| Crystal | Space group | Method | Remark | Energy of formation [eV/atom] |
|---|---|---|---|---|
| Hf2Co6C | Fm-3m | LDA | doubtful: it includes the strain energy of another functional's geometry | -0.5 |
| IrPt2PdSi4 | Pm | PET-OMAD-S (machine-learned potential) | - | -0.7 |
| SbCr2AlO6 | R3 | HSE06 | - | -2.1 |
| UNi4Al | F-43m | rMS-RPBEl | - | -0.3 |
| Zr3SSe2Te3 | P3m1 | r2SCAN+rVV10 | - | -1.4 |
| InAl2BP4 | Imm2 | N12 | doubtful: it includes the strain energy of another functional's geometry | 0.1 |
| Ti2SiPTe2 | P-4m2 | HSE06 | doubtful: it includes the strain energy of another functional's geometry | -0.8 |
| VCu5 | Cmmm | r²SCAN | - | 0.1 |
| Ru2As3P | Pm | vdW-DF3-opt2 | - | -0.4 |
| RbLiHgSe2 | I-4m2 | LDA | doubtful: it includes the strain energy of another functional's geometry | -0.9 |
| Hf2Mn3Ru | R-3m | PET-OMat-S (machine-learned potential) | - | -0.3 |
| AgPbSBr | P4/nmm | r2SCAN+rVV10 | - | -0.3 |
| MgCdB4 | Cm | r2SCAN+D4 | doubtful: it includes the strain energy of another functional's geometry | 0.2 |
| Hg3WN4 | I-42m | MACE-MPA-0 (machine-learned potential) | - | 0.5 |
| CuAgS3 | C2 | r²SCAN | - | 0.1 |
| Mn6GaGe | P4/mmm | rVV10 | not the ground state | 0.0 |